First-principles data

r²SCAN+U predicts that CeTiO3Br (C2/m) has an energy above the convex hull of 15 meV/atom and a theoretical density of 5.06 g cm⁻³.
r²SCAN predicts that Na3BP2O8 (C2/c) has an energy separation ΔE to the next valence band of 0.00 eV.
r²SCAN predicts that Ru₂TiSi (P4/mmm) has an enthalpy of formation of -0.89 eV atom⁻¹.
r²SCAN predicts that BaVSeS₂ (Amm2) has an enthalpy of formation of -1.57 eV atom⁻¹.